| formula | case | functional | activation barrier from the adsorbed reactant [eV] | energy of the transition state relative to the gas-phase reactant [eV] |
|---|---|---|---|---|
| reaction AlH2(hfac)* → AlH(hfac)* + H* on Ru(0001) | hfac: hexafluoroacetylacetonate | RPBE//rev-vdW-DF2 | 0.00 | -1.32 |